1. CdMnSSe [P3m1, trigonal], in the ferromagnetic phase: PBE cell length a 4.199 angstrom, c-axis lattice parameter 6.799 angstrom, crystal density 4.452 g/cm^3, average nearest-neighbor distance ⟨dNN⟩ 2.485 angstrom
2. SnGe5Se6 [Pm], +1% biaxial strain in the (001) plane, other dimensions held: vdW-DF-C09 calculated E_gap 0.21 eV
3. fcc Ru: PBE K0 309 GPa; vs measured: Ru (P63/mmc): bulk modulus = 320.8 GPa (300 K)
4. YSbTe4 [P-6m2, hexagonal], at 3 gigapascals: PBEsol volume 30.0 Å³/atom
5. ZrWMo2N4 [P-3m1, trigonal], biaxially strained by -1.5% in the (11-20) plane: SCAN (remark: doubtful: the k-mesh, or the interpolation on it, may be too coarse) DOS within ~0.2 eV of EF 0.371 states/eV per atom
6. rock-salt RbCl [Fm-3m]: PBE+D3 K0 13 GPa; vs measured: bulk modulus = 15.58 GPa (298 K, isothermal)
7. Sn2S3Se [Imm2], +2.4% uniaxial strain along [100]: r2SCAN (remark: doubtful) orientationally averaged effective hole mass (harmonic average) 1.014 m_e
8. SnPbGe2 [Pmn2_1, orthorhombic], biaxially strained by -3% in the (001) plane: r2SCAN volume 29.3 Å³/atom